Calculated properties

Crystal & Space group & Case & Functional & Remark & Result & expt. \\
\hline
Sc2O2Se & P-3m1 & -3% [0001] uniaxial strain, lateral dimensions fixed & DFT-PBEsol & - & theoretical VBM–CBM gap 1.2 eV & - \\
MgPbSe2 & P-3m1 & - & optB88-vdW & - & bulk modulus 52 GPa & - \\
scandium orthotantalate & Cmmm & - & DFT-PBEsol & - & bulk modulus 203 GPa & - \\
Hg5SSe2Te2 & R3m & - & PET-OMAD-S+D3(BJ) (machine-learned potential) & - & formation enthalpy -0.1 eV/atom & - \\
SrCaNBr & R-3m & - & revTPSS & - & formation enthalpy -1.4 eV/atom & - \\
TaIr2Cu & I4/mmm & +1.6% (001) biaxial strain, out-of-plane dimension fixed & PET-MAD-S 1.6 (machine-learned potential) & - & energy difference ΔE with respect to the unstrained lattice 11.09 meV atom⁻¹; ⟨σ∥⟩ (tension positive) 7.341 GPa & - \\
Mn2FeAl & F-43m & - & DFT-PBEsol & doubtful & Debye temperature (elastic) 501.7 K & - \\
SiGe & P-4m2 & +2% uniaxial strain along [100] & DFT-PBEsol & doubtful: the gap is so narrow that the bands may be crossed or inverted & theoretical minimum vertical band gap 0.235 eV & - \\
V3Ru & Immm & in the unit cell of Nb3Ru & DFT (r2SCAN) & - & lowest q = 0 optical phonon frequency ν_opt (minus sign if imaginary) 95.29 cm^-1 & - \\
YAlTe3 & P21/m & - & DFT (LDA) & doubtful & electron effective mass 0.38 mₑ & - \\
H6S2IBr & R3m & - & AFQMC & - & cohesive energy Ec 2.486 eV/atom & - \\
AlCu & P21/m & - & AM05 & - & theoretical VBM–CBM gap 0.0 eV & AlCu (C2/m): band gap = 0 eV (metallic, no gap) \\